Computed values

| crystal | space group | case | functional | E_vac − E_F [eV] |
|---|---|---|---|---|
| Ti3Nb2C5 | C2/m, #12 | (100) slab, 13.3 Å film | v2-sregTM | 3.95 |
| Mo8Nb2Hf | C2/m, #12 | (110) slab, 9.3 Å film | r2SCAN+rVV10+SOC | 3.82 |